Computed values

wurtzite-phase ZnO (10-10) surface without adsorbates, etch step *OH + *OH → *O + H2O(g) (H2O forming from OH and a neighbouring OH; once the site has reacted with 2 HBr), cell area 1.34 nm² by HSE06-D3(BJ)//r2SCAN+rVV10 (remark: not checked against measurements; the initial surface may have a lower form) -> Ea 2.12 eV, activation energy of the reverse reaction starting from the adsorbed products 0.91 eV